Computed values

We ran HSE06 on the complex formed by a Ca dopant on an Al site and a Hf dopant on an Al site in w-aluminum nitride (most stable configuration of each charge state) (remark: not checked against measurements) and found that its ε(-/0) − Ev is 5.33 eV, its ∂(ε(0/-1) − E_VBM)/∂P is 12 meV/GPa and its pressure coefficient of the depth of the (0/-1) charge transition level below the conduction band edge is 31 meV/GPa.

We ran HSE06 on Ba on Mg's site in MgZnO2 (Pmc21) (an ordered alloy) (remark: the host's gap may be too narrow) and found that its ε(0/+) − Ev is 0.20 eV and its Ec − ε(0/+) is 3.67 eV.

We ran HSE06 on a Se dopant on an O site in alpha-beryllium oxide (remark: an unsure finite-size correction; the carriers may be the host's own; a charge may not be stable; the host's gap may be too narrow) and found that its ε(4+/6+) − Ev is 0.32 eV and its Ec − ε(4+/6+) is 9.24 eV.

We ran DD-RSH-CAM on Cu on Hf's site in 1T-HfS2 (P-3m1) (remark: less sure for a partly filled d or f shell; a lower state may be missing; a charge may not be stable; this method missed its lab check) and found that its ε(2-/-) − Ev is 0.47 eV and its Ec − ε(2-/-) is 1.60 eV.

When an Er dopant on a B site in boron nitride (BN) (#216) is calculated with HSE06 (remark: not converged with the cell's size; the host's gap may be too narrow; 4f levels left out), the ε(0/+) − Ev is 0.24 eV and the Ec − ε(0/+) is 5.55 eV.

When the Zn interstitial in ordered Mg0.75Cd0.25Te (#215) (alloy with an ordered atomic arrangement) is calculated with DD-RSH-CAM (remark: a lower state may be missing; spin-orbit coupling matters here, and is left out; this method missed its lab check), the ε(0/2+) − Ev is 2.09 eV and the Ec − ε(0/2+) is 1.26 eV.

We ran HISS on Ti on Hf's site next to interstitial Li in monoclinic HfO2 (P21/c) (net spin 1 μB at charge +2 and 0 μB at charge +1) (remark: the same atoms are lower as another defect; the host itself traps this carrier about as well; this method missed its lab check) and found that its ε(+/2+) − Ev is 0.74 eV and its Ec − ε(+/2+) is 5.84 eV.

When the complex formed by a substitutional S atom and the H interstitial in cubic diamond (carbon) (most stable configuration of each charge state) is calculated with DD-r²SCAN, the ε(0/+) − Ev is 4.13 eV, the ∂(ε(+1/0) − E_VBM)/∂P is 3 meV/GPa and the pressure coefficient of the depth of the (+1/0) charge transition level below the conduction band edge is 2 meV/GPa.

We ran DD-r²SCAN on the complex formed by an Al dopant on a Si site and the F interstitial in 4H-silicon carbide (#186) (hexagonal Si site, spin moment 0 μB in charge state 0 and 1 μB in charge state -1, metastable in charge state 0) (remark: one charge is never the lowest (negative U)) and found that its ε(-/0) − Ev is 1.92 eV and its Ec − ε(-/0) is 1.59 eV.

We ran HSE06 on the B interstitial in ordered ZnSe0.25S0.75 (#215) (alloy with an ordered atomic arrangement) (remark: a lower state may be missing; the host's gap may be too narrow; this method missed its lab check) and found that its ε(+/3+) − Ev is 1.20 eV, its Ec − ε(+/3+) is 1.84 eV, its ε(0/+) − Ev is 1.91 eV, its Ec − ε(0/+) is 1.12 eV, its ε(-/0) − Ev is 2.60 eV and its Ec − ε(-/0) is 0.43 eV.

When the Ag interstitial in rhombohedral bismuth telluride (#166) is calculated with HSE06 + a hydrogenic model with r²SCAN's band mass (remark: a lower state may be missing; spin-orbit coupling matters here, and is left out; less sure for a partly filled d or f shell; this method missed its lab check), the ε(0/+) − Ev is 0.86 eV and the Ec − ε(0/+) is 0.00 eV.

We ran DD-r²SCAN on the complex formed by a substitutional Ge atom and a substitutional S atom in silicon-I (net magnetization 1 μB (q = +1), 0 μB (q = 0)) and found that its ε(0/+) − Ev is 0.93 eV and its Ec − ε(0/+) is 0.22 eV.